- KCuMnBr5 (C2/c): r2SCAN+U+rVV10 average Bader volume of K 21.8 Å3, average Bader volume of Cu 14.9 Å3, average Bader volume of Mn 12.1 Å3, average Bader volume of Br 36.7 Å3
- Sr2CrSbO6 (C2/m): r2SCAN+U incompressibility 171 GPa
- CsSrBr3 (Pnma): r2SCAN+rVV10 average Bader volume of Cs 40.6 Å3, average Bader volume of Sr 19.1 Å3, average Bader volume of Br 45.4 Å3
- BaPt2Si (Pnma): DFT (r2SCAN) ε_1 at 633 nm -0.55, ε″(633 nm) 16
- PdBiSb (Pmn2_1): r2SCAN+rVV10 resistivity × MFP, worst axis 17.6 ×10⁻¹⁶ Ω m²
- Fe(BF4)3 (P63/m): r2SCAN+U+rVV10 average Bader volume of Fe 7.3 Å3, average Bader volume of B 1.0 Å3, average Bader volume of F 13.3 Å3
- LiAgSr2Br6 (R3): DFT (r2SCAN) r2SCAN gap without SOC 3.77 eV
- ordered YCuSn0.5Ge0.5 (P3m1): DFT (r2SCAN) nearest-neighbour Cu–Ge distance 2.59 Å, nearest-neighbour Cu–Sn distance 2.61 Å, nearest-neighbour Y–Cu distance 2.89 Å
- BaLa4Ag5 (P4/mmm): DFT (r2SCAN) nearest-neighbour La–Ag distance 3.22 Å, nearest-neighbour Ba–Ag distance 3.58 Å
- SbAsTe3 (Pnma): r2SCAN+rVV10 shifted to the HSE06 gap calculated absorption onset relative to the band gap 0.15 eV, direct absorption onset at α = 10 μm⁻¹ 1.20 eV, direct optical absorption coefficient α at λ = 589 nm 76 per μm, η_max of an ideal 0.5 μm thick solar cell (direct transitions only) 24.4 %
- Ti5Mn4Ga (P4/mmm): r2SCAN + SOC spin magnetization 0.19 T
- Na3Dy3PaS8 (R-3m): hybrid DFT (HSE06) (remark: 4f levels left out) calculated min. direct gap 1.72 eV
- Ba3MgSn3 (C2/m): DFT (r2SCAN) Fermi-level density of states g(E_F) in the presence of SOC 0.16 per eV per atom
- YSn5 (Cmmm): DFT (r2SCAN) ΔH_f -0.16 eV/atom
- ordered Rb0.5Li0.5OsO4 (C2/m): DFT (r2SCAN) nearest-neighbour Os–O distance 1.73 Å, nearest-neighbour Li–O distance 2.04 Å, nearest-neighbour Rb–O distance 2.92 Å
- ScTi3S6 (P-1): DFT (r2SCAN) mean Bader charge on scandium atoms 1.84 e, mean Bader charge on titanium atoms 1.72 e, mean Bader charge on sulfur atoms -1.17 e
- Hf2AgGa3 (Cm): DFT (r2SCAN) unscreened intraband plasma energy 3.49 eV, lowest of the three principal unscreened plasma energies 2.93 eV, first (lowest) plasmon energy 15.21 eV, total solar absorptance of an opaque surface 46 %, luminous transmittance T_lum for a 10 nm thin film 23 %, hyperbolic bandwidth 0.00 eV
- InSeI (P3m1): r2SCAN+rVV10 ΔH_f -0.65 eV/atom
- Zn5Ga2Al4 (C2/m): DFT (r2SCAN) mean Bader charge on zinc atoms -0.28 e, mean Bader charge on gallium atoms -0.19 e, mean Bader charge on aluminum atoms 0.45 e
- Ni3RuGa4 (P4/mmm): DFT (r2SCAN) main component V_zz of the EFG tensor at Ru 3.52 ×10²¹ V/m², asymmetry parameter η of the Ru EFG tensor 0.00, magnitude of the Ru quadrupole coupling constant 39.2 MHz, highest-frequency Ru NQR line 11.8 MHz
- Rb5RuO4F2 (Amm2): DFT (r2SCAN) E_above_hull 49 meV/atom, cohesion energy 3.80 eV/atom, volumetric mass density 3.94 g/cm^3
- Sc2InGe2 (P4/mbm): DFT (r2SCAN) ε_1 at 633 nm 5.5, ε″(633 nm) 28
- C10H14Cl4 (P2_1): r2SCAN+rVV10 hole effective mass along a 15 m₀, b-axis hole effective mass 45 m₀
- Na2SnF6 (P4_2/mnm): DFT (r2SCAN) elastic stiffness constant C11 54.4 GPa, elastic stiffness constant C12 40.3 GPa, elastic stiffness constant C13 25.3 GPa, elastic stiffness constant C33 79.6 GPa, elastic stiffness constant C44 14.5 GPa, elastic stiffness constant C66 42.6 GPa
- hexagonal UPt3: DFT (r2SCAN) uranium 6d occupation number per atom 3.0, occupied U 6d band center relative to the Fermi level -3.89 eV, uranium 5f occupation number per atom 2.8, occupied U 5f band center relative to the Fermi level -1.24 eV, platinum 5d occupation number per atom 8.8, occupied Pt 5d band center relative to the Fermi level -3.50 eV
- BaMg2Pt3 (P6/mmm): DFT (r2SCAN) absorption cross section per unit volume of a small sphere in water from 400 to 700 nm 27 μm²/μm³, absorption cross section per unit volume of a small sphere in water from 700 to 1350 nm 3.7 μm²/μm³
- RbTl3U2S6 (C2/m): hybrid DFT (HSE06) calculated energy gap 1.93 eV
- Cs2GeO2S (C2/m): r2SCAN+rVV10 shifted to the HSE06 gap direct absorption onset at α = 1 μm⁻¹ 4.76 eV, calculated absorption onset relative to the band gap 0.39 eV, direct absorption onset at α = 10 μm⁻¹ 5.50 eV, direct optical absorption coefficient α at λ = 589 nm 0.00 per μm, η_max of an ideal 0.5 μm thick solar cell (direct transitions only) 0.0 %
- Tb3FeGaS7 (P6_3): DFT (r2SCAN) (remark: 4f levels left out) E_above_hull 12 meV/atom, volumetric mass density 5.55 g/cm^3, total mag. moment w/o 4f contribution 0.00 μB per formula unit
- SrAg3Ga2 (C2/m): DFT (r2SCAN) resistivity × MFP, worst axis 20.9 ×10⁻¹⁶ Ω m²
- Mg2AuZn (P4/mmm): DFT (r2SCAN) main component V_zz of the EFG tensor at Mg -0.09 ×10²¹ V/m², asymmetry parameter η of the Mg EFG tensor 0.11, magnitude of the Mg quadrupole coupling constant 0.415 MHz, highest-frequency Mg NQR line 0.124 MHz, main component V_zz of the EFG tensor at Zn -0.15 ×10²¹ V/m², asymmetry parameter η of the Zn EFG tensor 0.15
- SrPb (Cmcm): DFT (r2SCAN) rigidity modulus 19.2 GPa, E-modulus 47.9 GPa, Poisson's ratio ν 0.25, volumetric mass density 6.70 g/cm^3, incompressibility K 31.5 GPa, elastic anisotropy index Aᵁ 0.54